Ta3WC3 (space group R3m), (11-20) surface, 7.7 Å film / HSE06 (remark: doubtful: it includes the strain energy of another functional's geometry) / surface energy: 3.5 J/m²
Ca2SnTe3 (space group Immm), (100) surface, 8.9 Å film / PET-OMat-S (machine-learned potential) / surface energy: 0.4 J/m²
rhombohedral NaCrSe$_{2}$ (space group R3m, rhombohedral), (11$\bar{2}$0) facet, 7.4-Å-thick slab / r2SCAN+rVV10 (remark: doubtful: it includes the strain energy of another functional's geometry) / surface energy: 0.9 J/m²
tetragonal TaCu$_{2}$Al (space group P4mm, tetragonal), (110) facet, 6.0-Å-thick slab / PBEsol / surface energy: 2.2 J/m²
orthorhombic Hf$_{2}$BN (space group Cmcm, orthorhombic), (001) facet, 9.5-Å-thick slab / r2SCAN+SOC (remark: doubtful: it includes the strain energy of another functional's geometry) / surface energy: 2.7 J/m²
cubic MgScAu$_{2}$ (space group Fm$\bar{3}$m, cubic), (110) facet, 9.3-Å-thick slab / PET-OMat-S (machine-learned potential) / surface energy: 1.0 J/m²
rhombohedral BaPdZnAl (space group R3m, rhombohedral), (11$\bar{2}$0) facet, 10.9-Å-thick slab / r2SCAN+SOC / surface energy: 0.8 J/m²
tetragonal MgAg$_{2}$TiS$_{4}$ (space group I$\bar{4}$, tetragonal), (100) facet, 5.6-Å-thick slab / r2SCAN+D3(BJ)-ATM (remark: doubtful: it includes the strain energy of another functional's geometry) / surface energy: 0.5 J/m²
rhombohedral Sr$_{4}$S$_{3}$ (space group R$\bar{3}$m, rhombohedral), (10$\bar{1}$1) facet, 7.3-Å-thick slab / HSE06 (remark: doubtful: it includes the strain energy of another functional's geometry) / surface energy: 0.8 J/m²
RbSrSb (space group P4/nmm), (100) surface, 8.4 Å film / TM / surface energy: 0.5 J/m²
rhombohedral potassium sulfhydrate (space group R3m, rhombohedral), (11$\bar{2}$0) facet, 4.9-Å-thick slab / MACE-MPA-0 (machine-learned potential) / surface energy: 0.2 J/m²
tetragonal Sc$_{5}$Ru$_{4}$Rh (space group P4/mmm, tetragonal), (110) facet, 6.7-Å-thick slab / HISS (remark: doubtful: it includes the strain energy of another functional's geometry) / surface energy: 2.2 J/m²
SnSTe (space group Imma), (110) surface, 11.1 Å film / PET-OMat-S (machine-learned potential) / surface energy: 0.2 J/m²
orthorhombic MgCdZnSe$_{3}$ (space group Imm2, orthorhombic), (010) facet, 4.2-Å-thick slab / SCAN+rVV10 (remark: doubtful: it includes the strain energy of another functional's geometry) / surface energy: 0.4 J/m²
tetragonal CeCuOTe (space group P4/nmm, tetragonal), (100) facet, 12.1-Å-thick slab / MACE-MPA-0 (machine-learned potential) / surface energy: 0.6 J/m²
tetragonal LaIr$_{2}$GeSi (space group I4mm, tetragonal), (100) facet, 16.5-Å-thick slab / vdW-DF3-opt2 (remark: doubtful: it includes the strain energy of another functional's geometry) / surface energy: 1.8 J/m²
orthorhombic ScTaCo$_{2}$Bi$_{2}$ (space group Pmn2$_{1}$, orthorhombic), (010) facet, 8.6-Å-thick slab / r2SCAN+rVV10 / surface energy: 2.0 J/m²
trigonal Pb$_{2}$SnSeTe$_{2}$ (space group P3m1, trigonal), (11$\bar{2}$0) facet, 6.7-Å-thick slab / PET-MAD-S 1.6 (machine-learned potential) / surface energy: 0.4 J/m²
tetragonal WPtCu (space group P4/nmm, tetragonal), (100) facet, 5.5-Å-thick slab / r2SCAN / surface energy: 2.4 J/m²
hexagonal Laves phase HfFe$_{2}$, (10$\bar{1}$0) facet, 4.2-Å-thick slab / MACE-MPA-0 (machine-learned potential) / surface energy: 2.2 J/m²
chalcopyrite BeGeAs$_{2}$, (110) facet, 11.4-Å-thick slab / MS2 (remark: doubtful: it includes the strain energy of another functional's geometry) / surface energy: 1.0 J/m²
orthorhombic V$_{4}$Pd (space group Fmmm, orthorhombic), (010) facet, 6.4-Å-thick slab / vdW-DF (remark: doubtful: it includes the strain energy of another functional's geometry) / surface energy: 2.1 J/m²
PtSn4-type IrSn$_{4}$, (010) facet, 23.0-Å-thick slab / r2SCAN / surface energy: 0.7 J/m²
tetragonal Mn$_{2}$AlSi (space group P4/mmm, tetragonal), (110) facet, 8.1-Å-thick slab / r2SCAN+rVV10 / surface energy: 1.3 J/m²
tetragonal FePt$_{4}$ (space group I4/m, tetragonal), (100) facet, 9.2-Å-thick slab / HSE12s (remark: doubtful: it includes the strain energy of another functional's geometry) / surface energy: 2.1 J/m²
tetragonal BaIrNiSi$_{2}$ (space group I$\bar{4}$m2, tetragonal), (100) facet, 8.0-Å-thick slab / MACE-MPA-0 (machine-learned potential) / surface energy: 1.0 J/m²
tetragonal Au$_{2}$SiTe$_{4}$ (space group I$\bar{4}$2m, tetragonal), (101) facet, 15.6-Å-thick slab / HSE06 (remark: doubtful: it includes the strain energy of another functional's geometry) / surface energy: 0.2 J/m²
Ni2Sn3 (space group R-3c), (10-11) surface, 10.5 Å film / LDA / surface energy: 1.2 J/m²
tetragonal RhCu (space group I4$_{1}$/amd, tetragonal), (001) facet, 11.1-Å-thick slab / LDA (remark: doubtful: it includes the strain energy of another functional's geometry) / surface energy: 2.9 J/m²
half-Heusler TiRhSb (space group F-43m), (110) surface, 4.3 Å film / BEEF-vdW / surface energy: 1.4 J/m²
CSi7 (space group C2/m), (100) surface, 11.2 Å film / HSE06 (remark: doubtful: it includes the strain energy of another functional's geometry) / surface energy: -0.6 J/m²
Ag4Zn5Al (space group P4/mmm), (110) surface, 3.9 Å film / LDA (remark: doubtful: it includes the strain energy of another functional's geometry) / surface energy: 1.2 J/m²